Q: What does r2SCAN-L give for SnCSi<sub>6</sub> [#24] (remark: doubtful: it includes the strain energy of another functional's geometry)?
A: The energy relative to the composition-weighted average of CSi<sub>3</sub> and SnSi<sub>3</sub> in their P-4m2 forms is 55.46 meV atom⁻¹.

Task: estimate the r²SCAN result for SnC3Si12 [Fmm2] (remark: doubtful: the cell and its end members may not have kept one structure).
Answer: energy relative to the composition-weighted average of CSi<sub>3</sub> and SnSi<sub>3</sub> in their P-4m2 forms 107.3 meV atom⁻¹